Calculated properties

At the DFT (r2SCAN) level, rutile VO2 in P42/mnm (+1.5% biaxial strain in the (110) plane) (remark: without LO-TO splitting) shows a maximum zone-center phonon frequency (no LO-TO splitting) of 613 1/cm. When unstrained VO2 (low-temperature phase, P21/c) is measured, the highest zone-centre phonon is 710 cm⁻¹ (infrared-active, E perpendicular to a_m, infrared spectroscopy).
At the DFT (r2SCAN) level, CrV7 in I4/mmm ((001) in-plane biaxial strain of +3%) (remark: without LO-TO splitting) shows a maximum zone-center phonon frequency (no LO-TO splitting) of 283 1/cm.
At the Stillinger-Weber (force field) level, Cd3Zn4Se7 in R3m (+2% biaxial strain in the (0001) plane) (remark: without LO-TO splitting) shows a maximum zone-center phonon frequency (no LO-TO splitting) of 315 1/cm.
According to DFT (PBEsol), Mo2WTiSi4 in Pmm2 (remark: without LO-TO splitting) has a maximum zone-center phonon frequency (no LO-TO splitting) of 435 1/cm.